Q: What does optB88-vdW//rev-vdW-DF2 give for Ni(N,N,N',N'-tetramethylethylenediamine)Cl2* + Al(CH3)2Cl* → Ni(N,N,N',N'-tetramethylethylenediamine)Cl* + Al(CH3)2Cl2* on Al-terminated NiAl(100) (tmeda: tetramethylethylenediamine) (remark: this method puts whole depositions too far uphill)?
A: The reaction energy for separately adsorbed reactants and products is 0.15 eV.

Task: estimate the rev-vdW-DF2 on r2SCAN+rVV10 geometries result for lone Ga adatom on a suspended 1H-MoS2 sheet, one layer thick, where the three S columns around one ring are vacant (remark: the same calculation in r2SCAN+rVV10 missed its lab check).
Answer: binding strength at the deepest site, measured from the isolated atom (positive if bound) 3.43 eV, transition-state energy for penetration relative to the free atom -2.45 eV, energy relative to an adatom on the pristine sheet at its deepest site -2.12 eV and ETS for penetration vs. adatom on the pristine sheet -1.14 eV

Q: What does r2SCAN with half a core hole give for an O atom (of a hydroxyl; neighbours Ga at 1.91 Å (which has 5 O), Zn at 1.94 Å (4 O); H at 0.975 Å; 0.97 Å from the defect) at interstitial H (charge +1; as a hydroxyl; nearest metals Zn at 2.3 Å, Ga at 2.4 Å, Ga at 2.9 Å, Zn at 3.0 Å and Ga at 3.1 Å) in amorphous Ga-Zn oxide (Ga:Zn = 2:1) (1 eV broadening, energy scale calibrated to ZnO's measured peak) (remark: not checked against measurements; a learned potential made the glass; includes a lasting rearrangement of the glass)?
A: The maximum cross-section σ_max of the 1st of 3 O K-edge absorption peaks is 1.20 Mb, the O K-edge XAS peak cross-section (peak 2 of 3) is 1.00 Mb and the σ_peak (O K-edge XAS, peak 3 of 3) is 0.54 Mb.

Task: estimate the RPBE//r2SCAN+rVV10 result for the reaction Ga(CH3)3(g) + H* → Ga(CH3)2* + CH4(g) (exchange with a surface group; the molecule's C atom bonds to the surface group's H atom, and the rest of the molecule stays on the surface) at a surface In atom on hydrogen-terminated InN(0001) surface (H on three top atoms in four, 1.30 nm² cell) (remark: not checked against measurements).
Answer: pre-reaction adsorption energy, negative when bound 0.00 eV, reaction energy after desorption of the gaseous product, relative to the separated reactants -0.92 eV, E(adsorbed products) − E(separated reactants), before desorption -0.82 eV and desorption energy of the gas-phase product -0.09 eV

Task: estimate the r²SCAN result for V_Ge near the SiO2/Si0.5Ge0.5(001) interface with Si0.5Ge0.5 coherently strained to Si (2.0 Å into the Si0.5Ge0.5 from interface 2, at a site bonded to 1 Ge + 3 Si) (remark: one site in one model; one charge is only metastable; the defect moves or rebonds away from this site; includes a wider rearrangement of the stack; not converged with the cell's size; the same calculation in HSE06 missed its lab check).
Answer: (+1/0) charge transition level above the VBM of Si0.5Ge0.5 -1.03 eV and (0/-1) charge transition level above the VBM of Si0.5Ge0.5 0.69 eV

Task: estimate the optB88-vdW//rev-vdW-DF2 result for an adlayer of NH3 on Al/Cu-terminated θ-CuAl2(101) (1.41 nm² cell) (remark: not checked against measurements).
Answer: adsorption energy per adsorbate averaged over the adlayer, 0.7 per square nanometre, negative if bound -0.84 eV, adsorption energy per adsorbate averaged over the adlayer, 2.8 per square nanometre, negative if bound -0.72 eV, adsorption energy per adsorbate averaged over the adlayer, 4.3 per square nanometre, negative if bound -0.67 eV, adsorption energy per adsorbate averaged over the adlayer, 5.7 per square nanometre, negative if bound -0.53 eV and adsorption energy per adsorbate averaged over the adlayer, 6.4 per square nanometre, negative if bound -0.46 eV

Task: estimate the r2SCAN+rVV10 result for the reaction In* + 3 F* + Htfac(g) → In vacancy + InF2(tfac)(g) + HF(g) (tfac = trifluoroacetylacetonate) at a top In atom (originally bonded to 3 O and 3 F) on fluorine-terminated bixbyite-type In2O3(111) with a F surface density of 3.4 nm⁻² (1.78 nm² cell) (remark: this method missed its lab check on which materials etch).
Answer: overall ΔE per removed atom 5.81 eV

Q: What does r²SCAN give for GaAs (F-43m) with Ca on 1.56% of the Ga sites (3.4×10²⁰ cm⁻³) (periodic array of neutral dopants, at the undoped r2SCAN lattice, no spin-orbit coupling) (remark: not checked against measurements)?
A: The free-hole-to-acceptor ratio p/NA is 1.

Task: estimate the PBEsol on HSE06 geometries result for a complex of N replacing O and Si replacing Hf in HfZrO4 (hafnium zirconium oxide) (Pc) (polar orthorhombic phase, Hf and Zr in alternate (001) planes, charge 0, spin 1/2, on the O site with 2 Hf and 1 Zr at a mean 2.11 Å, about C1 symmetry, nucleus: Hf with 6 O at 2.10 to 2.22 Å and 1 N at 2.25 Å, 2.25 Å from the atom with the most spin) (remark: this charge is never the stable one; the isotropic part lacks core polarization).
Answer: ¹⁷⁷Hf isotropic hyperfine parameter a_iso -16.3 MHz and ¹⁷⁷Hf anisotropic hyperfine parameter b (A∥ = a + 2b) -0.45 MHz

Q: What does rev-vdW-DF2 on r2SCAN+rVV10 geometries give for the reaction Zr-O + CH3OH → Zr-OCH3 + H-O of one molecule with one Zr-O bond in amorphous ZrO2 (at one 2.18 Å bond picked for a low product, with the attacked Zr bonded to 6 O, and the leaving O to 4 Zr at angles of 100°, 103° and 106° to the bond) (remark: barely checked against measurements; a learned potential made the glass; other bonds change too; probably about 0.2 eV too low, to judge by coupled cluster on molecules; the search is unsure in glasses with a metal; the attacked bond doesn't fully break)?
A: The energy of the transition state with respect to the separated reactants (free molecule and glass) is 1.88 eV and the E_act with respect to the molecule's most favorable state next to the bond is 1.39 eV.

Q: What does PBEsol on r2SCAN+rVV10 geometries give for a free-standing (0001) film of 7 cation layers cut from wurtzite (P63mc) AlN (2×2 cell, with 3 × (OH⁻ added on the positive face and H⁺ added on the negative face), doped with 1 In for Al per 33 Å² cell, dopants in the outermost cation layer at the polarization's positive face) (remark: not checked against measurements)?
A: The solution energy (taking up wurtzite InN and giving off wurtzite AlN) is -0.321 eV per In.

Q: What does HSE06 give for a complex of Mg replacing B and O replacing N in hexagonal BN (at the measured lattice, charge -1, spin 1/2, about Cs symmetry, nucleus: N with 3 B at 1.43 to 1.48 Å, 1.48 Å from the atom with the most spin, mean of 2 alike)?
A: The ¹⁴N HFC principal value Aii (lowest in magnitude) is 8.51 MHz, the ¹⁴N HFC principal value Aii (second largest in magnitude) is 8.74 MHz, the largest-magnitude principal value of the ¹⁴N hyperfine tensor is 14.3 MHz and the core-polarization correction to the ¹⁴N Fermi-contact hyperfine coupling is -1.19 MHz.

Task: estimate the ωB97M-V/SMD//B3LYP-D4 result for the aqueous cleavage of the Si-O bond of Si(OH)2-O in the ring Si(OH)2O(SiH2O)4 (a cluster model of SiO2) by HF with H3PO4 (3 further explicit waters, etchant at 1 mol/L, its parts already together, associative path) (remark: this method missed its lab check).
Answer: electronic energy of the post-reactive complex measured from the reactants at infinite separation -64.3 kJ/mol

Task: estimate the HSE06 ΔSCF on r2SCAN geometries result for the O atom (of those within 4 Å) whose 1s level changes most at an O vacancy holding one H (charge -1; with two electrons trapped on metals) in amorphous In-Ga-O with In:Ga = 1:2 (remark: not checked against measurements; a learned potential made the glass; some sites may ionize in a larger cell; some sites aren't minima in HSE06; some sites include a lasting rearrangement of the glass; most sites are probably less stable than at charge +1).
Answer: dispersion (1 s.d.) of oxygen 1s core-level shifts among 25 sites 0.59 eV

Q: What does r²SCAN give for a Zn atom (bonded to 4 O; 3.83 Å from the defect) at an O vacancy (charge +2; the missing O was bonded to 1 In, 1 Ga and 2 Zn; nearest metals Zn at 2.1 Å, Zn at 2.3 Å, In at 2.4 Å, Ga at 2.4 Å and Zn at 3.3 Å) in a-InGaZnO (In:Ga:Zn = 2:1:3) (remark: such values missed their lab check; a learned potential made the glass)?
A: The ⁶⁷Zn NQCC (C_Q) is 21.9 MHz and the asymmetry parameter of the nuclear quadrupole interaction is 0.64.

Q: What does PBEsol on r2SCAN geometries give for Mg diffusion via vacancies in Nb2N (niobium nitride) (P-31m) (on Nb's site, paired with a vacancy of Nb) (remark: the same calculation in r2SCAN missed its lab check)?
A: The diffusion activation energy at constant vacancy concentration is 3.24 eV.

Task: estimate the LAK on r2SCAN geometries result for an O atom (bonded to 3 In and 1 Ga at 1.91 to 2.63 Å) in amorphous In-Ga-O with In:Ga = 2:1 (defect-free, quenched sample 8) (remark: such values missed their lab check; a learned potential made the glass).
Answer: ¹⁷O quadrupole coupling C_Q (eQV_zz/h) 3.36 MHz

Task: estimate the HSE06 on r2SCAN geometries result for an In atom (bonded to 5 O; to 6 O without the defect; 2.73 Å from the defect) at an O vacancy (charge +2; the missing O was bonded to 2 In, 1 Ga and 1 Zn; nearest metals Ga at 1.6 Å, Zn at 1.9 Å, In at 2.5 Å, In at 2.7 Å and In at 3.3 Å) in a-InGaZnO (In:Ga:Zn = 2:1:2) (remark: such values missed their lab check, which had only other elements; a learned potential made the glass; includes a lasting rearrangement of the glass).
Answer: C_Q (e²qQ/h) of ¹¹⁵In -188 MHz

Task: estimate the PBE0-D3(BJ)/SMD//B3LYP-D4 with no outer waters result for the aqueous conversion of [WO2(H2PO4)2(OH)(H2O)]⁻ (distorted octahedral, singlet, ligand bound by 2 phosphoryl O, protonated at phosphoryl O ×4) to [WO(HPO4)(H2PO4)(OH)2]⁻ (octahedral, singlet, ligand bound by 3 phosphoryl O, protonated at phosphoryl O ×3) (balanced by liquid water; ligand, in any protonation state: phosphate) (remark: not checked against measurements).
Answer: standard free energy change ΔG° at 25 °C 29.1 kJ/mol

Task: estimate the r2SCAN+rVV10//rev-vdW-DF2 result for the sublimation Au2(C10H17N2)2(s) → Au2(C10H17N2)2(g) (C10H17N2 has SMILES CC1(C)CC2CC(C)(C)[N-]C2=N1) (molecular crystal, space group Pbca, 4 formula units per primitive cell) (remark: the same calculation in rev-vdW-DF2 missed its lab check on differences between like compounds).
Answer: molar enthalpy of sublimation at T = 298 K 167.0 kJ/mol

Task: estimate the HSE06 result for an O vacancy with added H near the interface of amorphous La2O3 on amorphous SiO2 (1.8 Å into the amorphous La2O3 from interface 1) (remark: one site in one model; a metastable level; the glass itself may hold the carrier; the passivant doesn't stay bonded at the defect; a nearby site is lower; a lower state of another sort isn't counted; includes a wider rearrangement of the stack; an unsure charge correction; this method missed its lab check).
Answer: defect level (+3/+2) above EV of a-La2O3 4.48 eV

Q: What does HSE06 give for P vacancy near the pseudomorphic In0.5Ga0.5P/GaAs(001) interface (0.7 Å into the In0.5Ga0.5P from interface 1, at a site bonded to 3 Ga + 1 In) (remark: one site in one model; this method missed its lab check)?
A: The one third of the trace of the 115In hyperfine tensor A, atom with the most spin, charge state +2 is 1398.1 MHz.

Task: estimate the r²SCAN result for an extra Hf atom in amorphous TiB2 (relaxed from the largest voids, mean over sites) (remark: not checked against measurements; a learned potential made the glass; the glass settled further at some sites).
Answer: formation energy in the Hf-rich limit (bulk Hf reference) -1.12 eV

Task: estimate the PBE0-D3(BJ)//ωB97X-D3(BJ) result for the gas-phase dissociative ionization e⁻ + BMe2(CH2Ph) → BMe(CH2Ph)⁺ (rearranged) + CH3 + 2 e⁻ (remark: not checked against measurements).
Answer: thermochemical threshold at 0 K 9.95 eV